Compound; Symmetry; System; Method; Result
orthorhombic W-Nb-Ni compound W2Nb3Ni; Pmmm; on the lattice of W2Mo3Ni; r²SCAN-L; DOS within ~0.2 eV of EF 0.875 states/eV per atom
hexagonal Sn2WS4Se2; P-6m2; on the lattice of WMo2S4Se2; optPBE-vdW; DOS within ~0.2 eV of EF 0.206 states/eV per atom
L12 TaCo3; Pm-3m; +1.5% uniaxial strain along [111]; r2SCAN meta-GGA; "DOS within ~0.2 eV of EF 0.728 states/eV per atom; mean Fermi velocity ⟨vF⟩ 2.893 10⁵ m/s; energy difference ΔE with respect to the unstrained lattice 3.615 meV atom⁻¹; longitudinal stress in uniaxial tension (+) or compression (−) 6.675 GPa"
rhombohedral Ru-Cu-Al compound RuCu3Al3; R3m; +1% uniaxial strain along [11-20]; r2SCAN meta-GGA; "DOS within ~0.2 eV of EF 0.521 states/eV per atom; energy difference ΔE with respect to the unstrained lattice 0.271 meV atom⁻¹; longitudinal stress in uniaxial tension (+) or compression (−) 0.827 GPa"
TiRu2MoN4; P-3m1; on the lattice of CrRu2MoN4; SCAN; DOS within ~0.2 eV of EF 0.737 states/eV per atom
AlGa3AsSb3; P3m1; -; optB88-vdW; DOS within ~0.2 eV of EF 0.034 states/eV per atom
NpAsSe; P4/nmm; -; WC; "DOS within ~0.2 eV of EF 1.986 states/eV per atom; DOS spin polarization near EF 91.10 %; maximum local spin moment 3.429 Bohr magnetons"
tetragonal Pt-Zr compound Pt8Zr; I4/mmm; -; DFT (PBEsol); DOS within ~0.2 eV of EF 0.914 states/eV per atom